{"formula": "triclinic InBiTa2O8", "sg": "P-1", "case": "(001) biaxial strain, ε = +1.6%", "xc": "PBEsol", "E_strain [meV/atom]": 4.721, "average in-plane stress (tensile positive) [GPa]": 3.655}
{"formula": "tetragonal NbRh2Pd", "sg": "P4/mmm", "xc": "r²SCAN", "ΔEf [eV atom⁻¹]": -0.49}
{"formula": "tetragonal NiZnAl", "sg": "P4_2/mmc", "case": "in the unit cell of NiZnGa", "xc": "TM", "net spin moment [μB/atom]": 0.00}
{"formula": "trigonal CuPd2In3", "sg": "P-3m1", "xc": "HSE12s", "cell volume per atom [Å³ per atom]": 17.3}
{"formula": "rhombohedral ScAlN2", "sg": "R-3m", "case": "P = 5 GPa", "xc": "PET-OMAD-S (machine-learned potential)", "lowest q = 0 optical phonon frequency ν_opt (minus sign if imaginary) [cm-1]": 225.5, "mean κ_lat (T = 300 K) [W/m-K]": 28.26, "lattice thermal conductivity perpendicular to the c axis at room temperature [W/m-K]": 29.00, "phonon thermal conductivity along the c-axis at room temperature [W/m-K]": 26.78, "mean phonon thermal conductivity κph at room temperature, excluding phonon-isotope scattering [W/m-K]": 28.26}
{"formula": "orthorhombic Cs2SnP2", "sg": "Ibam", "xc": "PBEsol", "polycrystalline transverse sound velocity [km/s]": 1.285, "Debye temperature from elastic constants [K]": 130.0}
{"formula": "monoclinic Mg3BiClI2", "sg": "Pm", "xc": "r2SCAN+D4+SOC", "electron effective mass m* [m_e]": 0.24}
{"formula": "Bi3SbS4F4", "sg": "Pm", "xc": "HSE06+D3(BJ)", "calculated band gap [eV]": 2.36}
{"formula": "scheelite-type lanthanum orthoarsenate", "xc": "HSE06", "cell volume per atom [Å³ per atom]": 13.3}
{"formula": "rhombohedral Mg3ZnSi2S8", "sg": "R-3m", "xc": "PBEsol", "polycrystalline longitudinal sound velocity [km/s]": 6.829, "polycrystalline transverse sound velocity [km/s]": 3.677, "Debye temperature from elastic constants [K]": 463.7}
{"formula": "rhombohedral In4AlAsSb4", "sg": "R3m", "xc": "PBEsol", "elastic modulus C44 [GPa]": 20.06, "Hill-averaged Poisson ratio": 0.295, "empirical-model Hv [GPa]": 3.345, "polycrystalline longitudinal sound velocity [km/s]": 3.752, "polycrystalline transverse sound velocity [km/s]": 2.024, "Debye temperature from elastic constants [K]": 211.5}
{"formula": "tetragonal Ca2CuAuN", "sg": "P4/mmm", "xc": "PBEsol", "remark": "doubtful", "electrical resistivity at 300 K [micro-ohm cm]": 15.5}